Sc3Rh4Cu (space group R-3m) by r2SCAN -> mean atoms-in-molecules (AIM) basin volume for Sc 9.7 Å3, mean atoms-in-molecules (AIM) basin volume for Rh 20.4 Å3, mean atoms-in-molecules (AIM) basin volume for Cu 12.9 Å3
Ti4Ta5Nb4 (space group C2/m) by r2SCAN -> D(E_F) 1.42 per eV per atom
Sr11Re4O24 (space group I41/a) by r2SCAN -> formation energy per atom -2.70 eV per atom
BaMg3Sn3 (space group P21/m) by r2SCAN -> worst-axis ρ_0λ 228 ×10⁻¹⁶ Ω m²